Simulation summary

W<sub>2</sub>O<sub>2</sub>I<sub>5</sub>Br<sub>3</sub> (space group P1) | r²SCAN+rVV10 | electron band mass 0.37 m_e
TaCu5 (space group Cmmm) | r²SCAN+rVV10 | volume per atom 12.6 Å³ per atom
Cd<sub>3</sub>Hg<sub>2</sub>Se<sub>2</sub>Te<sub>3</sub> (space group R3m) | PBEsol | lowest zone-centre optic mode frequency (negative when imaginary) 16.81 cm^-1
CaScCu2Pb2 (space group P-3m1) | r²SCAN+SOC | calculated energy band gap 0.00 eV